Simulation summary

Calculations on Li3MoBr6 (space group P31m) with r2SCAN+D4 yield an E_f of -1.30 eV/atom.
With r2SCAN meta-GGA, we obtain for Al₂CuNi₂Co (space group P-3m1, No. 164) a V/N of 11.4 Å^3/atom.